DFT results

Calculations on a Zn atom (neighbours O at 1.90, 1.94 and 2.01 Å; nearest metal Ga at 2.86 Å; 1.89 Å from the defect) at an O vacancy holding one H (charge 0; as H on metal; the missing O was bonded to 1 Ga and 2 Zn; nearest metals Ga at 1.6 Å, Zn at 1.9 Å, Zn at 1.9 Å, Zn at 2.9 Å and Ga at 3.2 Å) in amorphous oxide of Ga and Zn in the atomic ratio 1:5 with r2SCAN (remark: not checked against measurements; a learned potential made the glass; it may ionize in a larger cell; the isotropic part lacks core polarization; this form is never the stable one in HSE06) yield an isotropic HFCC of ⁶⁷Zn of 122 MHz, a principal ⁶⁷Zn hyperfine coupling constant of smallest magnitude of 113 MHz, an intermediate-magnitude ⁶⁷Zn A-tensor principal component of 116 MHz and a zinc-67 principal hyperfine parameter A of largest magnitude of 136 MHz.